{"compound": "the aqueous oxidation of the Ge-Ge bond of GeH3-GeH3 (a cluster model of germanium) by H2SO5", "system": "3 further explicit waters, etchant at 1 mol/L, its parts already together, one-step oxidation", "method": "LC-ωPBE-D3(BJ)/SMD//B3LYP-D4", "remark": "this method missed its lab check", "Gibbs free energy of association of the separated reactants into the reactant complex at 25 °C [kJ/mol]": 27.5, "transition-state Gibbs free energy relative to separated reactants, formation of 2 Ge-O bonds with Ge-Ge and O-O cleavage and 2 H transfers at 25 °C [kJ/mol]": 174.6, "relative free energy of the product complex (PC) at 25 °C, with the sum of the isolated reactants set to zero [kJ/mol]": -356.8}
{"compound": "thermal ALD of Ni on Ni(111) from Ni(acac)2, then NH3", "system": "doses: 10 Pa for 2 s then 100 Pa for 10 s, with 5 s purges, acac: acetylacetonate", "method": "a mean-field microkinetic model on rev-vdW-DF2 (worse than guessing on published processes)", "remark": "this model missed its lab check; may miss an oxide, with no Hubbard U; the model has no sink for the precursor's carbon, so any that stays limits growth; saturation is unsure, as dense layers rebuild the surface; self-limited growth, with solid C favoured", "net Ni gain per ALD cycle at a substrate temperature of 300 °C [atoms/nm²]": 1.1}
{"compound": "rhombohedral LaAlO3", "system": "In_i defect, in the lowest form on its migration path", "method": "r2SCAN", "remark": "rough, as the host's stress is far from linear; depends on the cell's size; a rival form or path lies close; not checked against measurements", "lowest principal value of the elastic dipole tensor for q = +1, E_F = E_VBM (positive = expansive) [eV]": 33.0, "elastic dipole tensor, middle principal component, q = +1, E_F at VBM, positive if the defect expands the lattice [eV]": 34.4, "largest elastic dipole eigenvalue at charge +1, Fermi energy at the valence-band maximum (positive if the lattice expands) [eV]": 51.8}
{"compound": "A-La2O3", "system": "Si_La defect, charge 0, spin 1/2, about Cs symmetry, nucleus: Si with 4 O at 1.65 to 1.68 Å, part of the defect, 3.95 Å from the atom with the most spin", "method": "HSE06", "remark": "this charge is never the stable one; probably depends on the cell's size", "N↑ − N↓ in the atom's Voronoi cell [electrons]": 0.004, "s-orbital spin population in the atom's PAW sphere [electrons]": 0.002, "net p-electron spin within the atom's projector augmented-wave sphere [electrons]": 0.001, "d contribution to the site's PAW-sphere spin magnetisation [electrons]": 0.001}
{"compound": "amorphous Ga-Zn-O with Ga:Zn = 1:2", "system": "Zn atom (bonded to 5 O; to 4 O without the defect; 2.38 Å from the defect) at interstitial H (charge -1; as a hydroxyl; nearest metals Zn at 2.2 Å, Zn at 2.4 Å, Zn at 2.4 Å, Zn at 2.4 Å and Zn at 2.7 Å)", "method": "HSE06 on r2SCAN geometries", "remark": "such values missed their lab check; a learned potential made the glass; metals trap two of the electrons, and in HSE06 such forms are almost never as stable as charge +1; includes a lasting rearrangement of the glass", "⁶⁷Zn C_Q [MHz]": 15.3}
{"compound": "HfZrO4", "space_group": "Pc", "system": "H_i–W_Hf center, net spin 2 μB at charge -1 and 1 μB at charge -2, in a metastable form at charge -1", "method": "DD-r2SCAN", "remark": "such values missed their lab check", "vertical PL energy, conduction band electron captured by the defect at q = -1 [eV]": 0.10, "E_abs for electron photoemission to the conduction band from q = -2 (vertical) [eV]": 2.60}
{"compound": "dimerized Si(100)-(2×1) with one terminal Si-Cl bond per dimer atom", "system": "etch step (*Si)2(*SiCl)SiCl + HCl(g) → (*Si)2SiCl2 + *SiHCl (HCl breaking the Si-Si dimer bond; doped with As; As in place of a subsurface Si, two bonds from the site), 1.18 nm² cell", "method": "r2SCAN+rVV10", "remark": "this method missed its lab check on barriers; a lower path may exist; a state is metallic, and so sensitive to the k-mesh; for very heavy doping, and the dopant's effect is uncertain by about 0.1 eV", "activation barrier relative to the adsorbed reactants [eV]": 1.71, "E_TS (relative to separated reactants) [eV]": 1.55, "energy barrier for the reverse reaction [eV]": 1.60, "E_a,overall (largest value of later-state energy minus earlier-state energy) [eV]": 1.71}
{"compound": "amorphous In-Zn oxide (In:Zn = 1:1)", "system": "O atom (bonded to 2 In and 2 Zn at 1.92 to 2.24 Å), defect-free, quenched sample 5", "method": "HSE06 on r2SCAN geometries", "remark": "such values missed their lab check; a learned potential made the glass", "¹⁷O C_Q [MHz]": -1.26}
{"compound": "H_ad–Hf_Mo complex, free-standing 2H-phase MoTe2 single layer", "method": "HSE06", "remark": "the same atoms are lower as another defect; not checked against measurements", "formation energy when neutral (from hcp Hf, H2 gas and bcc Mo) [eV]": -0.23}
{"compound": "AlH(CH3)2* dissociation to Al(CH3)2* and H* on the Al/Sc-terminated Al3Sc(111) surface at a preadsorbed I coverage of 5.2 nm⁻²", "system": "1.16 nm² cell", "method": "optB88-vdW//rev-vdW-DF2", "remark": "this method puts whole depositions too far uphill; an adsorbed state may be short-lived; the layer rearranges into a higher form than its reference, and a lower one may exist", "reaction energy with each species adsorbed separately [eV]": -0.22}
{"compound": "OH/H-terminated Ge(100)-(2×1) (one of each per dimer, all OH on the same side of the dimer row)", "system": "Cl atom (in Cl3Ti; bonded to Ti; one of 3 alike) of the adsorbed product of the step O-H* + TiCl4 → O-TiCl3* + HCl, coverage 0.78 per nm²", "method": "r2SCAN on r2SCAN+rVV10 geometries", "remark": "the product may have lower forms", "ground-state q_Bader(Cl) [e]": -0.55, "Cl Bader charge (core-hole state, incl. hole charge) [e]": 0.08, "ΔN_Bader of the adsorbate (core-hole state minus ground state, overestimates charge transfer)": 0.22, "spread of the Cl 2p3/2 initial-state shifts across like atoms (highest minus lowest) [eV]": 0.31}
{"compound": "GeSe2 (amorphous)", "system": "reaction Ge-Se + H2S → Ge-SH + H-Se of one molecule with one Ge-Se bond, at one 2.38 Å bond picked for a low product, with the attacked Ge bonded to 4 Se, and the leaving Se to 2 Ge at an angle of 81° to the bond", "method": "r2SCAN+rVV10", "remark": "not checked against measurements; a learned potential made the glass", "initial-state energy (molecule next to the bond) referenced to the free gas and the bare glass [eV]": -0.42}